{"compound": "N at the coincidence interface of Mo(110) with Ti(0001)", "system": "one solute atom per 1.05 nm², matched at 15:14 surface cells, rotated by 0.4°, Ti strained by 1.4% and -0.6%", "method": "RPBE", "remark": "the same calculation in r2SCAN missed its lab check; an idealized interface, with no sites tried inside the Ti; the partner has distorted; the host has moments that may be an artifact", "change in ideal work of separation per segregant atom, Rice-Wang thermodynamic model, segregant on the Ti fracture surface (negative if embrittling) [eV]": -0.02}
{"compound": "polar orthorhombic (Pca21) ZrO2 with Gd on 3.12% of the cation sites and Ta on 3.12% of the cation sites", "system": "stress-free, one quasi-random Zr30GdTaO64 cell, single domain, axis 1 the long one and 3 along the polarization as counted from fluorite", "method": "r2SCAN+rVV10", "remark": "not checked against measurements", "piezoelectric strain coefficient d33 [pm/V]": -2.8, "piezoelectric strain coefficient d31 [pm/V]": -2.9, "piezoelectric strain coefficient d32 [pm/V]": -3.0, "piezoelectric strain coefficient d15 [pm/V]": -3.0, "piezoelectric strain coefficient d24 [pm/V]": 8.7, "substrate-clamped piezoelectric response d33,f along c [pm/V]": -4.72}
{"compound": "diamond-cubic Ge", "space_group": "Fd-3m", "system": "I on Ge's site", "method": "HSE06", "remark": "this method missed its lab check", "lowest stable charge state [e]": 0.00}
{"compound": "Li adatom on freestanding pristine h-BN monolayer, biaxially stretched by 4%", "system": "adsorption configuration, supercell of 72 atoms excluding the adatom", "method": "r2SCAN+rVV10", "highest occupied eigenvalue aligned to the electrostatic vacuum potential on the atom's side [eV]": -2.90, "lowest unoccupied eigenvalue aligned to the electrostatic vacuum potential on the atom's side [eV]": -1.81}
{"compound": "SiH₃Cl on the Si-terminated (111) surface of C54-phase TiSi₂", "method": "detailed balance with unit sticking on rev-vdW-DF2", "remark": "this method missed its lab check on binding energies; a pose with a barely broken bond is lower; some starts fell apart, so it may be short-lived", "log10(k_d/s⁻¹) for desorption at 200 °C": 12.3, "log10(k_d/s⁻¹) for desorption at 300 °C": 12.7, "log10(k_d/s⁻¹) for desorption at 400 °C": 12.9}
{"compound": "4H-carborundum", "system": "Cᵢ–C_{Si} center, 4H polytype, charge +2, Cs symmetry, local vibrational mode: the 4th highest of 5", "method": "r2SCAN", "remark": "may lie within the host's longitudinal optical band", "Δω_harm (¹²C→¹³C at both defect C atoms) [cm^-1]": -10.9}
{"compound": "cyclo[C(CH₂CH₃)CH₂CH₂CH₂CH₂]* → cyclo[C(CH₂CH₃)CH₂CH₂CH₂CH]* + H* on Ni-terminated δ-Ni₂Si(100) (axes b < a < c)", "method": "harmonic transition-state theory on r2SCAN+rVV10//rev-vdW-DF2", "remark": "the same calculation in rev-vdW-DF2 missed its lab check on barriers", "base-10 logarithm of the forward reaction rate constant in s⁻¹ at 200 °C": 13.0, "base-10 logarithm of the forward reaction rate constant in s⁻¹ at 300 °C": 13.1, "base-10 logarithm of the forward reaction rate constant in s⁻¹ at 400 °C": 13.1, "log10(k_rev/s⁻¹) at 300 °C, per site at unit coverages": 8.9}
{"compound": "amorphous In-Ga-Zn oxide (In:Ga:Zn = 2:1:1)", "system": "O atom (bonded to 3 In and 1 Ga; 2.74 Å from the defect) at an O vacancy holding two H (charge 0; as two H on metals; the missing O was bonded to 4 In; nearest metals In at 1.9 Å, In at 2.4 Å, In at 2.6 Å, In at 3.5 Å and In at 3.6 Å)", "method": "r2SCAN", "remark": "not checked against measurements; a learned potential made the glass; includes a lasting rearrangement of the glass; with the core hole its sign may differ", "initial-state chemical shift of the O 1s binding energy from its mean in the defect-free film [eV]": 0.26, "O 1s binding energy shift without final-state effects, relative to the same atom in the absence of the defect [eV]": 0.03}